monoclinic (P21/c) HfO2 with Sr on 9.38% of the cation sites and compensating vacancies on 4.69% of the O sites, stress-free, one quasi-random Hf29Sr3O61 cell by r2SCAN (remark: not checked against measurements) -> ε_∞ (mean) 4.37
tetragonal (P42/nmc) ZrO2 with Ca on 3.12% of the cation sites and Nb on 6.25% of the cation sites, stress-free, one quasi-random Zr29Nb2CaO64 cell by r2SCAN+rVV10 (remark: not checked against measurements) -> ε_∞ (mean) 5.13
monoclinic Hf0.5Zr0.5O2, space group P21/c, doped with zinc (3.12% of cation sites) and containing 1.56% compensating oxygen vacancies, stress-free, Zr16Hf15ZnO63 SQS supercell, one configuration by LDA (remark: not checked against measurements) -> ε_∞ (mean) 5.10
tetragonal ZrO2 in P42/nmc with non-compensating O vacancies at 3.12% of the O sites, sharing the in-plane lattice of the polar phase's (111) film at 0% biaxial strain, in the orientation where its own energy is lowest, Zr32O62 computational cell by PBEsol (remark: not checked against measurements) -> ε_∞ (mean) 6.17
tetragonal (P42/nmc) Hf0.5Zr0.5O2 with La on 6.25% of the cation sites, Sc on 6.25% of the cation sites and compensating vacancies on 3.12% of the O sites, stress-free, one quasi-random Hf14Zr14La2Sc2O62 cell by LDA (remark: not checked against measurements; the tetragonal cell is distorted, and is tetragonal only on average) -> ε_∞ (mean) 5.30
monoclinic ZrO2, space group P21/c, doped with neodymium (18.8% of cation sites) and containing 4.69% compensating oxygen vacancies, stress-free, Zr26Nd6O61 SQS supercell, one configuration by r2SCAN+rVV10 (remark: not checked against measurements) -> ε_∞ (mean) 4.70
Pca2₁ Hf0.5Zr0.5O2 with 9.38% Ce on the cation sites, stress-free, Zr15Hf14Ce3O64 SQS supercell, one configuration by PBEsol (remark: not checked against measurements) -> ε_∞ (mean) 5.59
P42/nmc-phase ZrO2 whose cation sites are 3.12% Ba and whose O sites are 1.56% vacant, the vacancies compensating the dopant, Zr31BaO63 SQS supercell, one configuration, matched to the polar phase's (001) plane at +1% biaxial strain, own lowest-energy orientation by LDA (remark: not checked against measurements; the tetragonal cell is distorted, and is tetragonal only on average) -> ε_∞ (mean) 5.43
polar o-Hf0.5Zr0.5O2 with 6.25% of the cations replaced by Zn and 3.12% of the O sites left vacant as compensation, stress-free, Hf15Zr15Zn2O62 SQS supercell, one configuration by r2SCAN (remark: not checked against measurements) -> ε_∞ (mean) 4.79
(Al,Gd):Hf0.5Zr0.5O2, tetragonal P42/nmc, 6.25% Al plus 6.25% Gd cation-site substitution with compensating vacancies on 3.12% of O sites, stress-free, Hf14Zr14Al2Gd2O62 SQS supercell, one configuration by r2SCAN (remark: not checked against measurements; the tetragonal cell is distorted, and is tetragonal only on average) -> ε_∞ (mean) 4.70
monoclinic HfO2, space group P21/c, doped with antimony (18.8% of cation sites) and containing 4.69% compensating oxygen vacancies, stress-free, Hf26Sb6O61 SQS supercell, one configuration by HSE06 (remark: not checked against measurements) -> ε_∞ (mean) 4.50
monoclinic P21/c ZrO2 co-doped with Lu (12.5%) and Ta (12.5%) on the cation sublattice, stress-free, Zr24Lu4Ta4O64 SQS supercell, one configuration by r2SCAN (remark: not checked against measurements) -> ε_∞ (mean) 4.85